| Compound | Symmetry | Method | Bulk resistivity times mean free path along the axis where the product is largest [×10⁻¹⁶ Ω m²] |
|---|---|---|---|
| Mg₄AlSn | P4/mmm | r2SCAN meta-GGA | 22.3 |